Calculated properties

formula; symmetry; method; remark; B/G; longitudinal sound velocity [km s⁻¹]; transverse sound velocity [km s⁻¹]; average speed of sound [km s⁻¹]; θ_Debye [K]; κ_L,min [W/m-K]
C32H30Si2; P-1; r2SCAN+rVV10; -; 2.23; 3.40; 1.80; 2.01; 281; 0.86
SrCuVO4(OH); P212121; DFT (r2SCAN); -; 1.89; 5.38; 2.99; 3.33; 435; 1.2
monoclinic (H₃O)(HF)F; P2₁/c, #14; r2SCAN+rVV10; -; 2.07; 4.05; 2.20; 2.45; 372; 1.2
orthorhombic MgTa₂N₄; Cmcm, #63; DFT (r2SCAN); -; 2.34; 6.02; 3.14; 3.52; 469; 1.4
orthorhombic SrAg₂Al₁₀; Fmmm, #69; DFT (r2SCAN); metallic, and in good metals electrons carry most of the heat; 2.25; 5.50; 2.91; 3.25; 368; 0.91
hexagonal RuZn₁₅; P-6m2, #187; DFT (r2SCAN); metallic, and in good metals electrons carry most of the heat; 2.48; 4.53; 2.32; 2.60; 322; 0.88
tetragonal FeAgAl₂; P4/mmm, #123; DFT (r2SCAN); metallic, and in good metals electrons carry most of the heat; 1.89; 5.63; 3.14; 3.49; 431; 1.1
BaGeTeO6; P312; DFT (r2SCAN); -; 2.15; 5.63; 3.02; 3.37; 409; 1.1
tetragonal K₅Ti₃F₁₄; P4/mnc, #128; r2SCAN+U; -; 1.82; 4.36; 2.46; 2.73; 324; 0.82
monoclinic Ti₅MnIr₆; P2/m, #10; DFT (r2SCAN); metallic, and in good metals electrons carry most of the heat; 2.40; 5.19; 2.68; 3.00; 365; 0.98
monoclinic Y₄SiAsTe₂; P2/m, #10; r2SCAN+rVV10; metallic, and in good metals electrons carry most of the heat; 1.53; 4.92; 2.91; 3.22; 320; 0.67
rhombohedral Tb₇RhBr₁₂; R-3, #148; r2SCAN+rVV10; -; 1.47; 2.45; 1.47; 1.62; 154; 0.30